[r²SCAN molecular dynamics] CH₃-terminated Si(111), one impact of a neutral 50 eV Ar atom, normally incident, straight-line path 1.03 Å from one H at a height of 2.3 Å above the top and 1.30 Å from a second H at a height of 2.3 Å above the top, Ts = 0 K, depth positive into the host from its highest atom, negative above (remark: the slab is thin for this impact; one trajectory, not a mean): projectile depth at 327.4 fs = 3.99 Å
[r²SCAN+rVV10] HfO₂ with the monoclinic P21/c structure and dual cation substitution by Ba (6.25%) and Nb (12.5%), no applied stress, one SQS realization with cell contents Hf₂₆Nb₄Ba₂O₆₄ (remark: not checked against measurements): K_VRH = 162 GPa, shear modulus (Voigt–Reuss–Hill average) = 85 GPa
[r²SCAN+rVV10] amorphous SiOₓ with x = 1.75 (modelled as Si40O70), reaction Si-O + H2 → Si-H + H-O of one molecule with one Si-O bond, at one 1.61 Å bond picked as typical, with the attacked Si bonded to 4 O, and the leaving O to 2 Si at an angle of 123° to the bond (remark: the glass is a bond-switching model; the highest of 2 saddles): zero-point energy correction to the transition-state energy relative to the free gas and the empty glass = 0.13 eV
[HSE06 at r²SCAN's lattice] zinc selenide (ZnSe), N–vacancy complex (NSe–VSe), charge +1, Cs symmetry, local vibrational mode: the 2nd highest of 4 (remark: the structure may be metastable in r2SCAN): ω_harm (64-site cell, 1 k-point) = 562 cm-1
[PBEsol on rescaled r²SCAN geometries] rhodium (Rh) (Fm-3m), C-F pair, with C interstitial and F substituting off-center for Rh,, supercell with 108 lattice sites (remark: not checked against measurements; may include binding to the vacancy beside F; only an order of magnitude, with no vibrational entropy): log10 of the equilibrium association constant K = [XY]/([X][Y]) in dilute solution at 100 °C (pair and free-solute concentrations per host atom) = 6.2, log10 of the equilibrium association constant K = [XY]/([X][Y]) in dilute solution at 400 °C (pair and free-solute concentrations per host atom) = 3.7
[LAK on r²SCAN geometries] amorphous indium gallium zinc oxide with an atomic ratio of In:Ga:Zn = 2:1:2, In atom (bonded to 5 O; 3.11 Å from the defect) at an O vacancy holding one H (charge +1; as H on metal; the missing O was bonded to 2 Ga and 1 Zn; nearest metals Ga at 1.7 Å, Zn at 2.1 Å, Ga at 2.8 Å, Zn at 2.9 Å and In at 3.4 Å) (remark: such values missed their lab check, which had only other elements; a learned potential made the glass; includes a lasting rearrangement of the glass): indium-115 quadrupolar coupling C_Q = -137 MHz
[r²SCAN-D4//ωB97X-D3(BJ)] gas-phase H₂O⁺ formation via e⁻ + Cr(CO)₅(OH₂) → Cr(CO)₅ + H₂O⁺ + 2e⁻ (remark: not checked against measurements): 0 K thermochemical threshold energy = 13.18 eV
[r²SCAN+rVV10] a-C:H with a hydrogen content of 36 at.% (simulation cell C₉₆H₅₄), reaction C-C + HBr → C-Br + H-C of one molecule with one C-C bond, at one 1.58 Å bond picked for a low transition state, with the attacked C bonded to 4 C, and the leaving C to 1 H and 2 C at angles of 110° and 125° to the bond, at the transition state (remark: the glass is a bond-switching model; a higher saddle may lie on the way): Bader effective charge of the C being attacked = 0.01 e, Bader charge on the leaving C atom = -0.13 e, Bader charge on the Br atom of the molecule = -0.43 e, Bader charge of the transferred hydrogen = 0.02 e